DFT results

Crystal; Space group; Case; Theory; Lattice thermal conductivity along the most conductive direction at room temperature (dispersion-corrected r2SCAN) [W/m·K]; Tr(κL)/3 of the isotopically pure material at room temperature (BTE, r2SCAN functional) [W/m·K]; r2SCAN BTE 4ph share of heat-carrying phonon scattering at room temperature [%]; Λ at κ_cum/κL = 0.5 (r2SCAN phonon BTE, 300 K) [nm]; a-axis lattice thermal conductivity at room temperature (r2SCAN, phonon BTE) [W/m·K]; b-axis lattice thermal conductivity at room temperature from the Boltzmann transport equation with r2SCAN [W/m·K]
tetragonal Bi2O2ICl; P4/nmm, tetragonal; temperature: 300; r2SCAN+rVV10; 3.7; 2.70; 12.0; 14.7; 3.74; 3.74